According to DFT-PBE, anti-CdI2-type Ti2O(10-10) (film 7.7 angstroms in thickness) has a γ_surf of 2.59 J/m².
According to DFT-r2SCAN, B1 RbF(001) (film 11.5 angstroms in thickness) has an ionization energy of 6.04 eV.
At the DFT-PBE level, KRb3NiHgO4 (Amm2) shows a D_calc of 4.290 g/cc, a nearest-neighbor distance averaged over all atoms of 2.235 Å, a lattice constant a of 5.915 Å, a length of lattice vector b of 5.897 Å, a c of 13.73 Å and a mean Ni–neighbor distance (2 nearest neighbors) of 1.699 Å.
According to WC, a (110)-oriented surface of chromatite (CaCrO4) (film 5.2 angstroms in thickness) (remark: doubtful) has an ionization energy of 7.26 eV.
At the DFT-PBE level, a substitutional Y impurity at the Ca site (YCa) in CsCaCl3 (Cmmm) (16.7% Y-doped, at a (110) biaxial strain of -1.5% (ordered structure's axes)) shows a total magnetization of the cell of 1 μB and a maximum atom-resolved spin moment of 0.328 μB.
At the r²SCAN+D3(BJ) level, a nanosheet of Hf2SSe2Te (Pm) (1-layer) shows a heat of formation of -1.41 eV atom⁻¹.
At the DFT (LDA) level, GaP (I-4m2) (under +1.2% of biaxial strain in the (001) plane) shows a computed max. energy gap near E_F of 1.109 eV and a computed HOMO-LUMO energy gap ΔE_HL of 1.109 eV. As measured, unstrained GaP (cubic (Td)) has a band gap of 2.35 eV (single crystal, indirect).
At the DFT-PBE level, FeB-type TiSi(100) (film 16.3 angstroms in thickness) shows a γ_surf of 2.33 J/m².
At the DFT-PBE level, Y4O4TeSe (Cmmm) shows a heat of formation of -3.03 eV atom⁻¹.
At the DFT-PBE level, rock salt TaC(110) (film 7.9 angstroms in thickness) shows a work function φ of 4.03 eV. As measured, TaC (Fm-3m) has a work function of 3.8 eV.
At the DFT (LDA) level, PbS(10-10) (P63mc) (film 10.7 angstroms in thickness) shows an electron affinity χ of 4.56 eV. In the lab, PbS (Fm-3m) shows an electron affinity of 4.6 eV (300 K).
At the DFT-PBE level, WC-type NbN(11-20) (film 8.9 angstroms in thickness) shows a work function φ of 4.06 eV. As measured, NbN (phase not stated) has a work function of 3.92 eV.
At the PBE+D3(BJ) level, the (11-20) surface of Ga2Al3As4Sb (R3m) (8.3 Å film) shows an ionization energy of 4.96 eV.
According to DFT-PBEsol, BaTl2(10-11) (P63/mmc) (film 8.0 angstroms in thickness) has a γ_surf of 0.67 J/m².
At the DFT-PBE level, a substitutional As impurity at the Si site (AsSi) (5-fold site) in CaIn2Si2 (P2) (sublattice concentration 1/12) (remark: doubtful: it includes the strain energy of another functional's geometry) shows a substitution energy of -0.89 eV.
At the GLLB-SC level, InAl3P4 (Cm) shows a harmonic mean of the directional hole effective masses of 0.461 mₑ.
According to SevenNet-l3i5 (machine-learned potential), IrCoSi2(001) (P21) (film 4.6 angstroms in thickness) has a γ_surf of 1.21 J/m².
According to SCAN, NbMoS2Se2 (Pm) has a computed band gap E_g of 0.00 eV.
At the DFT-PBEsol level, the neutral O vacancy (VO) (site 2 of 4) in GeHf3O8 (C2) (24-atom cell, μ_i = μ_i(pure element)) shows an E_form of 6.31 eV.
According to DFT-PBEsol, LaIn3(111) (Pm-3m) (film 8.1 angstroms in thickness) has a density of states within about 0.2 eV of the Fermi energy of 0.899 states/eV per atom.
According to DFT-PBEsol, a sheet of Sn2GeTe6 has a density of states within about 0.4 eV of the Fermi energy of 0.551 states/eV per atom.
According to DFT-PBE, a substitutional Sb impurity at the Sn site (SbSn) (next to 5 S and 1 Se) in a sheet of TiSn3S7Se (16.7% Sb-doped) has a work function φ of 5.84 eV.
At the DFT-PBE level, ZnSiO3 (C2/m) shows a lattice constant a of 12.31 Å, a length of lattice vector b of 2.855 Å, a c of 5.818 Å, a D_calc of 4.775 g/cc, a nearest-neighbor distance averaged over all atoms of 1.776 Å and an angle β between the conventional lattice vectors a and c of 105.8 °. As measured, ZnSiO3 (ilmenite, R-3) has a density of 5.253 g/cm³ (X-ray density, powder X-ray diffraction).
According to DFT-PBE, a substitutional C impurity at the N site (CN) (next to 1 Si) in ZnSiN2 (R3m) (sublattice concentration 1/14) has a substitution energy of 3.18 eV.